Computed values

Si4 Ta1 Zr5 (P4/m, No. 83) by PET-OMAD-S (machine-learned potential) → average volume per atom 17.7 A^3/atom
Ni1 Pt2 Zr1 (I4/mmm, No. 139) by WC → DOS within ~0.4 eV of E_F 0.691 states/eV per atom
F3 H1 Li4 (Pm-3m, No. 221), -1.5% [111] uniaxial strain by r²SCAN (remark: doubtful: the differences between the cells may be largely numerical noise or rounding) → hole effective mass m_h* harmonically averaged over directions 2.055 m₀
BeCaO2 (I-42d) by PET-OMat-S (machine-learned potential) → minimum optical phonon frequency ω_min at the Γ point (imaginary modes negative) 148.3 cm-1